First-principles data

At the PBEsol ΔSCF on HSE06 geometries level, a Si atom (bonded to 2 O at 1.59 to 1.61 Å, 1 F at 1.61 Å and 1 Si at 2.38 Å; bonded to the added F; 0.6 Å into the Si from the interface) at a regular Si-Si bond with added 2 F (charge 0; 1.1 Å into the Si from the interface) in a stack of model 2 of the SiO2/Si(001) interface (remark: atoms' shifts narrowly missed their lab check; one small model of the interface; the frozen core made Si's shifts 12% too large in test molecules) shows a Si 2p XPS chemical shift from the mean binding energy inside the defect-free silicon of 2.44 eV, a Si 2p core-level shift in the initial-state approximation, relative to the average for atoms inside the silicon in the absence of the defect of 1.29 eV and a final-state relaxation part of the Si 2p chemical shift vs. the average line inside defect-free silicon of 1.15 eV.